{"compound": "Y0.625Bi0.375VO4", "space_group": "I41/amd", "system": "configurationally random alloy", "method": "HSE06", "bandgap calculated with spin–orbit coupling (SOC) [eV]": 4.14}
{"compound": "BN0.969P0.031", "space_group": "F-43m", "system": "configurationally random alloy", "method": "HSE06", "bandgap calculated with spin–orbit coupling (SOC) [eV]": 5.24, "computed bowing constant of the band gap [eV]": 14.83}
{"compound": "(Ga0.75Y0.25)2Se3", "space_group": "Cc", "system": "configurationally random alloy", "method": "HSE06", "remark": "The cell didn't keep the structure that is given, since its atoms moved up to 1.9 Å from their sites, so its values are those of a distorted form", "bandgap calculated with spin–orbit coupling (SOC) [eV]": 2.10}
{"compound": "CdTeS (S content 88.6%)", "space_group": "F-43m", "system": "configurationally random alloy", "method": "HSE06", "bandgap calculated with spin–orbit coupling (SOC) [eV]": 1.79, "computed bowing constant of the band gap [eV]": 1.85, "bowing parameter with spin-orbit coupling [eV]": 2.38}
{"compound": "GaN0.933P0.067", "space_group": "P63mc", "system": "configurationally random alloy", "method": "HSE06", "bandgap calculated with spin–orbit coupling (SOC) [eV]": 2.37}
{"compound": "LiNb0.375Ta0.625O3", "space_group": "R3c", "system": "random alloy", "method": "HSE06", "bandgap calculated with spin–orbit coupling (SOC) [eV]": 5.09, "computed smallest valence-to-conduction band separation at the same k-point [eV]": 5.15, "computed bowing constant of the band gap [eV]": 0.72, "bowing parameter with spin-orbit coupling [eV]": 0.57}
{"compound": "In0.5Sc1.5O3", "space_group": "Ia-3", "system": "random alloy", "method": "HSE06", "bandgap calculated with spin–orbit coupling (SOC) [eV]": 5.09}
{"compound": "Ca0.25Sr0.75MoO4", "space_group": "I41/a", "system": "random alloy", "method": "HSE06", "bandgap calculated with spin–orbit coupling (SOC) [eV]": 5.15, "computed bowing constant of the band gap [eV]": 0.03}
{"compound": "ordered Ta2Se0.5S0.5", "space_group": "P4mm", "method": "r2SCAN+rVV10", "bandgap calculated with spin–orbit coupling (SOC) [eV]": 0.00}
{"compound": "Pb0.756Zn0.244Se", "space_group": "Fm-3m", "system": "configurationally random alloy", "method": "HSE06", "remark": "The cell didn't keep the structure that is given, since its atoms moved up to 1.0 Å from their sites, so its values are those of a distorted form", "bandgap calculated with spin–orbit coupling (SOC) [eV]": 1.01}
{"compound": "Hf0.65Zr0.35Se3", "space_group": "P21/m", "system": "configurationally random alloy", "method": "HSE06", "bandgap calculated with spin–orbit coupling (SOC) [eV]": 0.94, "computed smallest valence-to-conduction band separation at the same k-point [eV]": 1.33, "computed bowing constant of the band gap [eV]": -0.04}
{"compound": "Ni5Hf2P3", "space_group": "Cmc21", "method": "r²SCAN", "bandgap calculated with spin–orbit coupling (SOC) [eV]": 0.00}
{"compound": "Sr1.25Ca0.75SiO4", "space_group": "P21/c", "system": "random alloy", "method": "HSE06", "bandgap calculated with spin–orbit coupling (SOC) [eV]": 6.35, "computed bowing constant of the band gap [eV]": 0.52}
{"compound": "Ca2FePtO6", "space_group": "P21/c", "method": "r²SCAN", "bandgap calculated with spin–orbit coupling (SOC) [eV]": 0.00}
{"compound": "TaNbON (Ta content 25%)", "space_group": "P21/c", "system": "configurationally random alloy", "method": "HSE06", "bandgap calculated with spin–orbit coupling (SOC) [eV]": 2.80, "computed smallest valence-to-conduction band separation at the same k-point [eV]": 2.96, "computed bowing constant of the band gap [eV]": 0.29}
{"compound": "Li0.5Ag0.5TaO3", "space_group": "R3c", "system": "configurationally random alloy", "method": "HSE06", "bandgap calculated with spin–orbit coupling (SOC) [eV]": 3.87}